First-principles data

r²SCAN+rVV10 predicts that WMo2Te6 (Cmcm) has a calculated density of 8.20 g/cm3, a ΔE vs. competing phases of 9 meV atom⁻¹ and an atomisation energy per atom of 4.17 eV/atom.

r2SCAN gives lead metaborate (R3c) a calculated density of 5.48 g/cm3 and an atomisation energy per atom of 6.02 eV/atom. As measured, PbB2O4 (phase not stated) has a density of 5.598 g/cm³ (293 K, anhydrous).